Computed values

formula  case  theory  remark  minimum segregation energy over all sites, relative to an interstitial site in bulk Ru (negative if bound) [eV]
B at the (20-21)[1-210] symmetric tilt grain boundary in hcp Ru  one solute atom per 0.72 nm²  DFT-PBEsol  the same calculation in r2SCAN missed its lab check  -1.63